Computed values

PBEsol run on Ba2ZrSnO6 [R-3] finished: cell volume per atom = 14.3 Å³/atom
HSE06 run on LaRu2Cu2C [P4/mmm] finished: DOS near E_F (about ±0.2 eV) = 0.593 states/eV per atom
TM run on BaTiP2 [C2/m] finished: cell volume per atom = 22.2 Å³/atom
MS0 run on K5RbOTe2 [I4mm] finished: heat of formation = -1.10 eV per atom